B3LYP gives RbAg3Se2 (space group P-3m1) a calculated max. energy gap near EF of 2.953 eV and a calculated highest occupied to lowest unoccupied eigenvalue gap of 2.953 eV.
hybrid DFT (HSE06) predicts that In2HfO5(001) (space group Cmcm) (5.4 Å film) has a surface energy of 1.20 J m-2.
DFT (r2SCAN) gives Cs2K2OsO4(010) (space group C2/m) (9.6 Å film) a magnetic moment of 0.22 Bohr magnetons per atom.
PET-MAD-S 1.6 (machine-learned potential) predicts that a Ta-for-Ge substitution (Ta_Ge) (7-fold site) in Pt3Ge2 (space group Cmcm) (1 in 12) has a substitution energy E_sub of 0.48 eV.